Computed values

HSE06 predicts that the (11-20) δ-Al3Pd2 surface [P-3m1, trigonal] (slab thickness = 4.2 Å) has a work function of 4.68 eV.